Computed values

Q: What does HSE06 (relaxed in HSE06) give for N_O in low-density a-InGaZnO4 (5.24 g/cm³) (at an O site originally bonded to Zn at 1.86 Å, Zn at 1.89 Å, In at 2.05 Å) (remark: a learned potential made the glass; not checked against measurements, and a related check on crystals missed; one site in one model)?
A: The ΔE_rxn of O vacancy filling (½N2 reference, charge 0 → -1, E_F = E_C, negative when favored) is 0.46 eV and the ΔE_rxn of O vacancy filling (½N2 reference, charge +2 → -1, E_F = E_C, negative when favored) is -0.15 eV.

Task: estimate the HSE result for N on O's site in amorphous In-Ga oxide (In:Ga = 1:1) (at an O site originally bonded to Ga at 1.88 Å, Ga at 1.93 Å, In at 2.17 Å) (remark: a learned potential made the glass; not checked against measurements, and a related check on crystals missed; one site in one model).
Answer: ΔE_rxn of O vacancy filling (½N2 reference, charge 0 → -1, E_F = E_C, negative when favored) 0.30 eV and ΔE_rxn of O vacancy filling (½N2 reference, charge +2 → -1, E_F = E_C, negative when favored) 1.02 eV

Task: estimate the HISS result for N on O's site in amorphous In-Ga oxide (In:Ga = 2:1) (at an O site originally bonded to Ga at 1.87 Å, Ga at 1.89 Å, In at 2.41 Å, In at 2.47 Å) (remark: a learned potential made the glass; not checked against measurements, and a related check on crystals missed; one site in one model).
Answer: ΔE_rxn of O vacancy filling (½N2 reference, charge 0 → -1, E_F = E_C, negative when favored) -1.97 eV and ΔE_rxn of O vacancy filling (½N2 reference, charge +2 → -1, E_F = E_C, negative when favored) -2.11 eV

Task: estimate the r²SCAN result for N on O's site in amorphous In-Ga oxide (In:Ga = 1:2) (at an O site originally bonded to Ga at 1.90 Å, Ga at 1.90 Å, Ga at 1.97 Å, In at 2.54 Å) (remark: a learned potential made the glass; not checked against measurements, and a related check on crystals missed; one site in one model).
Answer: ΔE_rxn of O vacancy filling (½N2 reference, charge 0 → -1, E_F = E_C, negative when favored) -1.57 eV and ΔE_rxn of O vacancy filling (½N2 reference, charge +2 → -1, E_F = E_C, negative when favored) -1.14 eV